beta-Si3N4 [P63/m], B on Si's site next to a vacancy of N, charge -1, spin 1/2, on the N site with 3 Si at a mean 1.73 Å, about Cs symmetry, nucleus: N with 3 Si at 1.73 to 1.74 Å, 4.49 Å from the atom with the most spin, mean of 2 alike by r2SCAN on HSE06 geometries (remark: this charge is never the stable one) → C_Q(¹⁴N) -2.28 MHz, spin-up minus spin-down electron count in the atom's Voronoi cell 0.005 electrons
GaN, Mn at the Ga position, charge 0, spin 2, about C3v symmetry, nucleus: N with 3 Ga at 1.92 to 1.96 Å and 1 Mn at 2.00 Å, 2.0 Å from the atom with the most spin, mean of 3 alike by r2SCAN on HSE06 geometries → C_Q(¹⁴N) -1.14 MHz, spin-up minus spin-down electron count in the atom's Voronoi cell 0.070 electrons
AlN, Si at the N position, charge +1, spin 1, about Cs symmetry, nucleus: N with 4 Al at 1.87 to 1.91 Å, 3.14 Å from the atom with the most spin, mean of 2 alike by r2SCAN on HSE06 geometries → C_Q(¹⁴N) 0.26 MHz, spin-up minus spin-down electron count in the atom's Voronoi cell 0.078 electrons